r2SCAN, from the optical spectrum gives 4H-BaRuO3 (P6_3/mmc) a plasma energy of the free electrons of 1.88 eV.